phonons alone in r2SCAN, at 300 K predicts that Pd5B2 in C2/c has an electron λ_mfp (300 K, r2SCAN) of 8.5 nm. phonons alone in r2SCAN, at 300 K gives Ta2Se in C2/m an electron λ_mfp (300 K, r2SCAN) of 2.9 nm. phonons alone in r2SCAN, at 300 K predicts that antiperovskite Lu3InN in Pm-3m has an electron λ_mfp (300 K, r2SCAN) of 9.9 nm. phonons alone in r2SCAN, at 300 K gives Pt2MoO4 in C2/c an electron λ_mfp (300 K, r2SCAN) of 28.8 nm. phonons alone in r2SCAN, at 300 K gives ScTi3B6C in R3m an electron λ_mfp (300 K, r2SCAN) of 19.9 nm. phonons alone in r2SCAN, at 300 K gives ScHf5N5 in C2/m an electron λ_mfp (300 K, r2SCAN) of 5.6 nm. phonons alone in r2SCAN, at 300 K gives BaRh3Ga2 in P6/mmm an electron λ_mfp (300 K, r2SCAN) of 10.4 nm. phonons alone in r2SCAN, at 300 K gives CaPt3Si in P4mm an electron λ_mfp (300 K, r2SCAN) of 30.3 nm. phonons alone in r2SCAN, at 300 K gives DyLuIrAu in F-43m an electron λ_mfp (300 K, r2SCAN) of 9.3 nm. phonons alone in r2SCAN, at 300 K predicts that K3LiTe in P-6m2 has an electron λ_mfp (300 K, r2SCAN) of 25.0 nm. phonons alone in r2SCAN, at 300 K predicts that ZrSi (zirconium monosilicide) in I41/amd has an electron λ_mfp (300 K, r2SCAN) of 16.7 nm. phonons alone in r2SCAN, at 300 K predicts that ErHgTl in P63mc has an electron λ_mfp (300 K, r2SCAN) of 15.7 nm. phonons alone in r2SCAN, at 300 K gives RbAg3Au2 in Cmcm an electron λ_mfp (300 K, r2SCAN) of 18.0 nm. phonons alone in r2SCAN, at 300 K predicts that Rb2Au3 in Immm has an electron λ_mfp (300 K, r2SCAN) of 16.4 nm. phonons alone in r2SCAN, at 300 K gives PtGa in Pnma an electron λ_mfp (300 K, r2SCAN) of 15.4 nm. phonons alone in r2SCAN, at 300 K predicts that ScGa2 in Cmcm has an electron λ_mfp (300 K, r2SCAN) of 6.2 nm. phonons alone in r2SCAN, at 300 K predicts that Hf3Be4C5 in R-3m has an electron λ_mfp (300 K, r2SCAN) of 22.5 nm. phonons alone in r2SCAN, at 300 K predicts that Pd2AuCd in P4/mmm has an electron λ_mfp (300 K, r2SCAN) of 50.0 nm. phonons alone in r2SCAN, at 300 K gives CsCu4S3 in P4/mmm an electron λ_mfp (300 K, r2SCAN) of 3.1 nm. phonons alone in r2SCAN, at 300 K predicts that NaC6 in P6/mmm has an electron λ_mfp (300 K, r2SCAN) of 14.6 nm. phonons alone in r2SCAN, at 300 K predicts that TbAlB4 in Cmmm has an electron λ_mfp (300 K, r2SCAN) of 23.7 nm. phonons alone in r2SCAN, at 300 K gives Dy2IrAu in Fm-3m an electron λ_mfp (300 K, r2SCAN) of 8.4 nm. phonons alone in r2SCAN, at 300 K gives ScO (scandium monoxide) in P63/mmc an electron λ_mfp (300 K, r2SCAN) of 5.7 nm. phonons alone in r2SCAN, at 300 K predicts that LiNi2Al in I4/mmm has an electron λ_mfp (300 K, r2SCAN) of 29.0 nm. phonons alone in r2SCAN, at 300 K gives Sm2BiTe in R-3m an electron λ_mfp (300 K, r2SCAN) of 7.1 nm. phonons alone in r2SCAN, at 300 K gives MgHf5N6 in C2/m an electron λ_mfp (300 K, r2SCAN) of 5.5 nm. phonons alone in r2SCAN, at 300 K predicts that Ti5B4C3 in Cmmm has an electron λ_mfp (300 K, r2SCAN) of 7.7 nm. phonons alone in r2SCAN, at 300 K predicts that HoNi2Si2 in I4/mmm has an electron λ_mfp (300 K, r2SCAN) of 7.0 nm. phonons alone in r2SCAN, at 300 K predicts that MoZn7 in Fm-3m has an electron λ_mfp (300 K, r2SCAN) of 11.1 nm. phonons alone in r2SCAN, at 300 K gives Sc3Mg7N2 in R-3m an electron λ_mfp (300 K, r2SCAN) of 15.3 nm. phonons alone in r2SCAN, at 300 K predicts that Ni3Be2Si2 in R3m has an electron λ_mfp (300 K, r2SCAN) of 14.3 nm. phonons alone in r2SCAN, at 300 K predicts that Y2Cu3Zn8Al6 in R-3m has an electron λ_mfp (300 K, r2SCAN) of 17.2 nm.